Computed values

| Formula | Space group | Case | Method | Ballistic conductance per unit area across the (001) plane [×10¹⁵ S/m²] | Ballistic conductance per unit area across the (100) plane [×10¹⁵ S/m²] | Ballistic conductance per unit area across the (110) plane [×10¹⁵ S/m²] | Ballistic conductance per unit area across the (101) plane [×10¹⁵ S/m²] | Ballistic conductance per unit area across the (111) plane [×10¹⁵ S/m²] |
|---|---|---|---|---|---|---|---|---|
| BaMgSi | No. 129 | r2SCAN structure | DFT-PBEsol | 0.0463 | 0.0766 | 0.0754 | 0.0693 | 0.0722 |
| GeLi | No. 88 | r2SCAN structure | DFT-PBEsol | 0.0985 | 0.102 | 0.103 | 0.100 | 0.100 |